tetragonal rubidium iron arsenide RbFe2As2 (#139), (101) slab, 10.7 Å thick
functional: PBEsol
electron work function: 3.96 eV

manganese antimonide MnSb, slab model of the (11-20) surface, roughly 8 Å in thickness, outermost Mn sites occupied by Ni
functional: PBE
electron work function: 4.73 eV

intermetallic CoPt, slab model of the (001) surface, parent-cubic {311} orientation, thickness of about 9 Å, with replacement of the outermost platinum by nickel
functional: PBEsol
electron work function: 4.98 eV

orthorhombic molybdenum germanide MoGe2 (#62), (010) slab, 7.0 Å thick
functional: PBE
electron work function: 4.50 eV

cubic manganese nickel aluminum silicide MnNiAlSi (#216), (110) slab, 4.0 Å thick
functional: PBE
electron work function: 4.60 eV

manganese aluminum germanide MnAlGe, slab model of the (100) surface, roughly 8 Å in thickness, outermost Mn sites occupied by Cr
functional: r²SCAN
electron work function: 4.57 eV

intermetallic YPtCd, slab model of the (110) surface, roughly 8 Å in thickness, outermost Cd sites occupied by Mg
functional: PBEsol
electron work function: 3.75 eV

monoclinic intermetallic Ag2Ni3Sn2 (#12), (001) slab, 15.2 Å thick
functional: r²SCAN
electron work function: 4.27 eV